Simulation summary

RPBE on r2SCAN geometries predicts that the recoil ejection of OH from the surface of initially bare monoclinic HfO2(-111), then modified (added HBr: 0.8 per nm²) (kick along the outward normal to the group OH as a whole, which has 2 O-Hf bonds to the surface and whose O lies 1.11 Å below the highest atom, 1.31 nm² cell at 0 K) (remark: not checked against measurements) has a single-point removal energy of neutral OH with no geometry optimization of 5.83 eV.